ordered In1.75Ga0.25Sn (space group C2/m) | r²SCAN | reflectance (450 nm): 83 % | reflectance (550 nm): 83 % | reflectance (633 nm): 83 % | reflectance (650 nm): 82 %
Al2Zn3Sr2 (space group C2/m) | r²SCAN | reflectance (450 nm): 61 % | reflectance (550 nm): 62 % | reflectance (633 nm): 61 % | reflectance (650 nm): 61 %
Ta5NbMo6 (space group Immm) | r²SCAN | reflectance (450 nm): 50 % | reflectance (550 nm): 50 % | reflectance (633 nm): 54 % | reflectance (650 nm): 56 %
GaPtPdTi (space group F-43m) | r²SCAN | reflectance (450 nm): 36 % | reflectance (550 nm): 48 % | reflectance (633 nm): 47 % | reflectance (650 nm): 45 %
LiPd2Tl (space group I4/mmm) | r²SCAN | reflectance (450 nm): 49 % | reflectance (550 nm): 61 % | reflectance (633 nm): 64 % | reflectance (650 nm): 64 %
CuV2Ti (space group P4mm) | r²SCAN | reflectance (450 nm): 53 % | reflectance (550 nm): 56 % | reflectance (633 nm): 57 % | reflectance (650 nm): 57 %
Sn3PdSr (space group I4mm) | r²SCAN | reflectance (450 nm): 58 % | reflectance (550 nm): 57 % | reflectance (633 nm): 56 % | reflectance (650 nm): 56 %
InPtDy (space group P-62m) | r²SCAN | reflectance (450 nm): 50 % | reflectance (550 nm): 50 % | reflectance (633 nm): 49 % | reflectance (650 nm): 48 %